DFT results

* gallium zinc oxide (amorphous, 1 Ga per 1 Zn), Ga atom (bonded to 4 O at 1.84 to 1.89 Å) (the higher in coupling of 2 such), non-defective cell, melt-quench realization 2: r2SCAN (remark: such values missed their lab check; a learned potential made the glass) nuclear quadrupole coupling constant C_Q of ⁷¹Ga 12.5 MHz, quadrupolar asymmetry parameter ηQ 0.20